DFT results

When a defect pair of In substituting for Ga and Si substituting for Ga in gallium(III) nitride (GaN) (charge +1, C1 symmetry, local vibrational mode: the 6th highest of 7, in a phonon gap) is calculated with DFT-r2SCAN, the share of the mode's kinetic energy (on the defect's Si) is 0.42, the share of the mode's kinetic energy (on an N 1.78 Å from the defect's Si) is 0.11, the share of the mode's kinetic energy (on an N 1.77 Å from the defect's Si) is 0.10, the share of the mode's kinetic energy (on a nearby Ga) is 0.06, the share of the mode's kinetic energy (on an N 1.79 Å from the defect's Si) is 0.04 and the share of the mode's kinetic energy (on an N 1.76 Å from the defect's Si) is 0.04.
When the reaction Si-O + CH3OH → Si-OCH3 + H-O of one molecule with one Si-O bond in OSG (SiCOH) with one methyl group per three Si atoms (modeled as Si$_{30}$C$_{10}$O$_{55}$H$_{30}$) (at one 1.63 Å bond picked for a low product, with the attacked Si bonded to 3 O and 1 C, and the leaving O to 2 Si at an angle of 151° to the bond) is calculated with rev-vdW-DF2 on r2SCAN+rVV10 geometries (remark: not checked against measurements; the glass is a bond-switching model), the energy of the molecule beside the bond before it reacts (relative to the free gas and the empty glass) is -0.09 eV.
We ran DFT-r2SCAN on a Ga atom (neighbours O at 1.81, 1.87 and 1.89 Å; H at 1.61 Å; nearest metal Zn at 3.01 Å; 1.61 Å from the defect) at an O vacancy holding one H (charge +1; as H on metal; the missing O was bonded to 2 In, 1 Ga and 1 Zn; nearest metals Ga at 2.1 Å, In at 2.2 Å, Zn at 2.3 Å, In at 2.9 Å and Ga at 3.5 Å) in amorphous 2:3:1 indium-gallium-zinc oxide (remark: not checked against measurements; a learned potential made the glass; without the cell's charged background, about 0.2 eV higher per unit of positive charge; with the core hole its sign may differ) and found that its initial-state Ga 1s binding-energy shift (relative to its element's mean in the defect-free film) is -0.44 eV and its initial-state Ga 1s binding-energy shift (relative to the same atom without the defect) is 0.07 eV.
We ran collision-limit rate theory on PW6B95-D3(BJ)//ωB97X-D3(BJ) on gas-phase protolytic ligand exchange between ScBr$_3$ and (CH$_3$)$_3$CNH$_2$ forming Sc((CH$_3$)$_3$CNH)Br$_2$ and HBr (remark: the same calculation in ωB97M-V missed its lab check on rates; no saddle was found, and the real rate may be far lower; the pair may be trapped as a complex) and found that its log10 of an upper bound on the rate constant in cm³ molecule⁻¹ s⁻¹ (100 °C, high-pressure limit) is -22.3, its log10 of an upper bound on the rate constant in cm³ molecule⁻¹ s⁻¹ (200 °C, high-pressure limit) is -19.9, its log10 of an upper bound on the rate constant in cm³ molecule⁻¹ s⁻¹ (300 °C, high-pressure limit) is -18.2 and its log10 of an upper bound on the rate constant in cm³ molecule⁻¹ s⁻¹ (400 °C, high-pressure limit) is -17.1.
We ran LAK on r2SCAN geometries on a Ga atom (bonded to 5 O; 2.91 Å from the defect) at interstitial H (charge -1; as a hydroxyl; nearest metals Ga at 2.5 Å, In at 2.5 Å, In at 2.7 Å, In at 2.7 Å and In at 2.8 Å) in a-InGaO (In:Ga = 1:1) (remark: such values missed their lab check; a learned potential made the glass; it may ionize in a larger cell; metals trap two of the electrons, and in HSE06 such forms are almost never as stable as charge +1; includes a lasting rearrangement of the glass) and found that its quadrupole coupling C_Q of ⁷¹Ga is -15.9 MHz.
We ran HSE06 ΔSCF on r2SCAN+rVV10 geometries on a C atom (bonded to 2 C and O) of intact adsorbed hexafluoroacetylacetone (enol) on bare monoclinic-phase HfO$_2$ (001) substrate (coverage 0.95 per nm²) (remark: its lab check passed, but had no case like this; the surface is metastable, as it has a lower form; at best metastable, as a reacted form is lower; a bond of the surface opens) and found that its core-level C 1s binding energy (from the vacuum level of the adsorbate-free surface, calibrated to one measured line) is 292.69 eV.
We ran HSE06 (partly with r2SCAN force constants) + T-matrix and Boltzmann transport on Cr substituting for Zn in zinc(II) oxide (ZnO) (charge +2, 2 unpaired electrons, no free-carrier scattering, 1e20 defects/cm³, averaged over directions) (remark: the same calculation in r2SCAN missed its lab check on dopants that give free carriers; the defect's scattering is probably a little low; leaves out scattering by the defect's spin or reorientation) and found that its reduction of the lattice thermal conductivity at 300 K is 25 % and its added thermal resistivity at 300 K is 6.2 m K/kW.
When an In atom (bonded to 6 O at 2.09 to 2.34 Å) in a-InGaO (In:Ga = 2:1) (defect-free, quenched sample 5) is calculated with HSE06 on r2SCAN geometries (remark: such values missed their lab check, which had only other elements; a learned potential made the glass; the sign means little, as η is near 1), the quadrupole coupling C_Q of ¹¹⁵In is 181 MHz.
We ran DFT-r2SCAN on a Ga atom (bonded to 4 O at 1.83 to 1.90 Å) (the highest in coupling of 3 such) in amorphous Ga-Zn oxide (Ga:Zn = 5:1) (defect-free, quenched sample 7) (remark: such values missed their lab check; a learned potential made the glass) and found that its quadrupole coupling C_Q of ⁷¹Ga is 19.9 MHz and its field-gradient asymmetry η is 0.43.
We ran rev-vdW-DF2 on SiH2F adsorbed on Ni/Si-terminated NiSi(010) (axes b < a < c) (remark: this method missed its lab check; a bond is so stretched that an adsorbate may be little more than its pieces; some starts fell apart, so it may be short-lived) and found that its formation energy (against HF(g), SiH4(g) and H2(g)) is -2.16 eV.
When the decomposition of SiH$_2$Cl$_2$* to SiHCl$_2$* + H* over silicon-terminated NbSi$_2$(10$\bar{1}$2) with preadsorbed chlorine (9.1 atoms/nm²) (1.53 nm² cell) is calculated with r2SCAN+rVV10//rev-vdW-DF2 (remark: the same calculation in rev-vdW-DF2 missed its lab check on clean surfaces' barriers; the layer has a lower arrangement that the search missed; the surface itself rearranges; counts from the reactant's rearranged layer; the top may be too high, as its layer is in a higher form than the reactant's; the search may have missed a lower arrangement of the layer; may include a further rebuilding of the surface; the barrier may be far too high, as the top wasn't joined to the reactant; any barrier to entering the layer is left out; no saddle, as the path falls straight to the products), the energy of the proposed path's top relative to the gas-phase reactant is 1.21 eV.
We ran DFT-r2SCAN on an O atom (bonded to 1 Ga and 2 Zn; to 1 Ga and 3 Zn without the defect; 2.58 Å from the defect) at an O vacancy (charge 0; the missing O was bonded to 4 Zn; nearest metals Zn at 1.8 Å, Zn at 1.8 Å, Zn at 1.9 Å, Zn at 3.0 Å and Ga at 3.3 Å) in amorphous Ga-Zn oxide (Ga:Zn = 1:1) (remark: such values missed their lab check; a learned potential made the glass) and found that its quadrupole coupling C_Q of ¹⁷O is 4.71 MHz and its field-gradient asymmetry η is 0.73.
When CHC(O)O* + O* → CC(O)O* + OH* on Ir(100) is calculated with RPBE//rev-vdW-DF2, the activation barrier from the separately adsorbed reactants is 0.81 eV.
We ran HISS on Ag substituting for Sn in rutile stannic oxide (net spin 2 μB at charge -1 and 1 μB at charge -2) (remark: such values missed their lab check) and found that its emission width at 0 K (hole capture at charge -2) is 0.53 eV.
When Pt substituting for Al in alpha-aluminium oxide (net spin 1 μB at charge -2 and 0 μB at charge -3) is calculated with DD-r2SCAN (remark: one charge is never the lowest (negative U); such values missed their lab check), the vertical emission energy if radiative (electron capture at charge -2) is 1.05 eV, the vertical photoionization energy (electron release from charge -3) is 4.50 eV, the vertical emission energy if radiative (hole capture at charge -3) is 5.65 eV and the vertical photoionization energy (hole release from charge -2) is 9.10 eV.
When the etch step (*Si)2(*SiH)Si(NH2) + HF(g) + H2O(g) → (*Si)(*SiH)SiF(NH2) + *SiH + H2O(g) (HF breaking the Si-Si back bond, with H2O as the proton's relay) on (2×1)-reconstructed Si(100) surface with one NH$_2$/H pair on every dimer and all NH$_2$ on the same side of the row (1.18 nm² cell) is calculated with transition-state theory on r2SCAN+rVV10 (remark: this method missed its lab check on barriers), the log10 of the rate constant of crossing the barrier in s⁻¹ (from the adsorbed state, 25 °C) is -19.0, the log10 of the rate constant of crossing the barrier in s⁻¹ (from the adsorbed state, 250 °C) is -5.3 and the log10 of the rate constant of crossing the barrier in s⁻¹ (from the adsorbed state, 600 °C) is 2.1.
When the reaction GeCl2(g) + Cl* → GeCl3* (insertion in a surface bond) at a surface Sn atom next to Ge on Cl-terminated Ge(001)-(2×1) (2.56 nm² cell) is calculated with RPBE//r2SCAN+rVV10 (remark: not checked against measurements), the activation barrier (from the adsorbed state) is 0.24 eV, the transition-state energy (relative to the separated reactants) is 0.77 eV, the reverse barrier is 0.42 eV and the overall barrier (largest rise from any state to a later one) is 0.77 eV.
When a free-standing (011) film of 8 cation layers cut from non-polar orthorhombic (Pbcn) Hf0.5Zr0.5O2 (indexed on a 4.9 × 5.7 × 5.2 Å cell, Hf and Zr in alternate planes, with 3 H2O taken up on each face per 38 Å² cell) is calculated with r2SCAN on r2SCAN+rVV10 geometries (remark: the same calculation in r2SCAN+rVV10 missed its lab check), the surface energy (mean of both faces, relative to the crystal and free H2O at 0 K) is -0.16 J/m² and the energy change from the bare film (per H2O taken up, negative if favorable) is -1.505 eV.
When the reaction Rh(EtCp)(cod)* → Rh(cyclo[C(CHCH3)CHCHCHCH])(cod)* + H* on Rh(111) precovered with 10.2 H per nm² (1.57 nm² cell, cod: 1,5-cyclooctadiene) is calculated with r2SCAN+rVV10//rev-vdW-DF2 (remark: the same calculation in rev-vdW-DF2 missed its lab check on clean surfaces' barriers; any barrier to entering the layer is left out; the slab's lower magnetic state isn't used), the energy of the transition state relative to the gas-phase reactant is -1.54 eV.
When diffusion of interstitial Ar in hexagonal titanium (Ti) [P6$_3$/mmc] is calculated with r2SCAN+rVV10 on rescaled r2SCAN geometries (remark: not checked against measurements), the migration barrier for diffusion in three dimensions (without zero-point energy) is 1.08 eV and the migration barrier for diffusion in three dimensions (with zero-point energy from r2SCAN) is 1.06 eV.
When an O atom (neighbours Ga at 1.82 Å (which has 4 O), Ga at 1.85 Å (4 O), In at 2.15 Å (5 O); 3.75 Å from the defect) at an O vacancy (charge +2; the missing O was bonded to 1 In, 1 Ga and 2 Zn; nearest metals Zn at 1.9 Å, Ga at 2.2 Å, In at 2.6 Å, Zn at 2.7 Å and Zn at 3.0 Å) in InGaZnO$_4$ in a low-density amorphous state at 4.75 g/cm³ is calculated with HSE06 ΔSCF on r2SCAN geometries (remark: not checked against measurements; a learned potential made the glass; includes a lasting rearrangement of the glass; without the cell's charged background, about 0.2 eV higher per unit of positive charge), the core-level O 1s binding-energy shift (relative to its element's mean in the defect-free film) is 0.24 eV.
When the Ni-S pair (Ni on Cu's site and S on Cu's site) in Cu [Fm-3m] (108-site supercell) is calculated with DFT-r2SCAN (remark: not checked against measurements; only an order of magnitude, with no vibrational entropy), the log10 of the equilibrium pairing constant (the pairs' concentration over the product of the lone atoms', all per host atom, in dilute solution at 100 °C) is 2.8 and the log10 of the equilibrium pairing constant (the pairs' concentration over the product of the lone atoms', all per host atom, in dilute solution at 400 °C) is 2.1.
We ran HISS on Pd substituting for Cd in cadmium(II) telluride (CdTe) (net spin 3 μB at charge +1 and 2 μB at charge 0) (remark: such barriers missed their lab check, and real ones can be far lower) and found that its Marcus capture barrier (electron capture at charge +1) is 2.48 eV, its classical capture barrier from the configuration-coordinate curves (hole capture at charge 0) is 0.01 eV and its Marcus capture barrier (hole capture at charge 0) is 0.01 eV.
When the fourth transition state in the aqueous cleavage of the Ti-O bond of Ti(OH)2F-OTi(OH)3 (a cluster model of TiO2) by H2O2 (keeping its O-O bond) (3 further explicit waters, etchant at 1 mol/L, a path on which the metal first binds the new group; at this point: Ti-O breaks) is calculated with B3LYP-D4/C-PCM, the Ti-O distance (bond to the leaving group) is 2.832 Å and the magnitude of the imaginary frequency is 82 cm-1.
We ran DFT-r2SCAN on an O atom (bonded to 1 Ga and 3 Zn; 2.83 Å from the defect) at interstitial H (charge -1; as H on metal; nearest metals Zn at 1.6 Å, Zn at 1.7 Å, Ga at 3.3 Å, Zn at 3.4 Å and Zn at 3.5 Å) in a-GaZnO (Ga:Zn = 1:5) (remark: such values missed their lab check; a learned potential made the glass; usually not the lowest form at this charge; includes a lasting rearrangement of the glass) and found that its quadrupole coupling C_Q of ¹⁷O is -2.93 MHz and its field-gradient asymmetry η is 0.87.
We ran harmonic transition-state theory on optB88-vdW//rev-vdW-DF2 on the Al(CH$_3$CH(CH$_2$)CH$_3$)3F* → Al(CH$_3$CH(CH$_2$)CH$_3$)2F* + CH$_3$CH(CH$_2$)CH$_3$* step on Al-terminated ZrAl$_3$(110) in the D0₂₃ (tI16) structure (remark: the same calculation in rev-vdW-DF2 missed its lab check on barriers) and found that its log10 of the forward rate constant in s⁻¹ (200 °C) is 5.9, its log10 of the forward rate constant in s⁻¹ (300 °C) is 7.1, its log10 of the forward rate constant in s⁻¹ (400 °C) is 8.0 and its log10 of the backward rate constant in s⁻¹ (300 °C, per site at unit coverages) is 5.5.
When Ti substituting for Al in cubic Al$_4$AsSb$_3$ [P$\bar{4}$3m] (an ordered alloy) is calculated with r2SCAN+rVV10 (remark: the spin is unsure), the unpaired electrons (charge +1) is 0.0, the unpaired electrons (charge 0) is 1, the unpaired electrons (charge -1) is 2, the local moment on the Ti atom (charge 0, in its PAW sphere) is 0.94 μB and the local moment on the Ti atom (charge -1, in its PAW sphere) is 1.52 μB.
When an intermediate of the gas-phase ligand exchange Ir(acac)(CO)2 + TiCl4 → IrCl(CO)2 + Ti(acac)Cl3 (singlet, with both the old and the new bonds; acac: acetylacetonate) is calculated with ωB97X-D3(BJ), the entropy at 298 K and 1 bar relative to the separated reactants is -178.9 J/(mol K) and the total Hirshfeld charge on the first reactant's atoms is 0.30 e.
When acid hydrolysis of the Si–Ge bond in the SiGe cluster model Si(OH)$_3$-GeH$_3$ by aqueous H$_3$O⁺ (3 further explicit waters, etchant at 1 mol/L, associative path) is calculated with ωB97M-V/SMD//B3LYP-D4 (remark: this method missed its lab check; probably too high, as the hydronium must stay beside the bond; ωB97M-V's barriers for Ge and SiGe are far above those from measured etch rates), the gas-phase electronic part of the Gibbs energy barrier at 25 °C is 198.9 kJ/mol, the continuum solvation part of the Gibbs energy barrier at 25 °C is -142.5 kJ/mol, the zero-point part of the Gibbs energy barrier at 25 °C is 10.1 kJ/mol, the thermal enthalpy part of the Gibbs energy barrier at 25 °C is -6.4 kJ/mol and the entropic (-TΔS) part of the Gibbs energy barrier at 25 °C is 64.4 kJ/mol.
When the reaction Ca-O + NH3 → Ca-NH2 + H-O of one molecule with one Ca-O bond in CaMgSi$_2$O$_6$ (amorphous) (at one 2.36 Å bond picked as typical, with the attacked Ca bonded to 6 O, and the leaving O to 1 Si, 1 Mg and 1 Ca at angles of 104° and 129° to the bond) is calculated with r2SCAN+rVV10 (remark: this method missed its lab check on reaction energies; a learned potential made the glass; other bonds change too; the search is unsure in glasses with a metal; the attacked bond doesn't fully break), the reaction energy (from the free gas and the empty glass, negative if favourable) is 1.72 eV.
We ran r2SCAN + T-matrix and Boltzmann transport on La substituting for Ga in α-gallia (neutral, La relaxed off the site, 1e20 defects/cm³) (remark: this method missed its lab check; the change in the bonds probably reaches beyond the atoms calculated) and found that its lattice thermal conductivity at 300 K (perpendicular to c) is 13.4 W/(m K) and its lattice thermal conductivity at 300 K (along c) is 13.6 W/(m K).
We ran r2SCAN-D4//ωB97X-D3(BJ) on the gas-phase dissociative electron attachment e⁻ + MnCp(C2Me2)(CO) → MnCp(C2Me2)⁻ + CO (C2Me2: 2-butyne) (remark: not checked against measurements; a ground state's spin is unsure) and found that its thermochemical threshold energy at 0 K is 0.94 eV.